AgNiCuAl [P4mm] by DFT-PBEsol => density of states within about 0.2 eV of the Fermi energy 0.386 states/eV per atom, average Fermi velocity 6.977 10⁵ m/s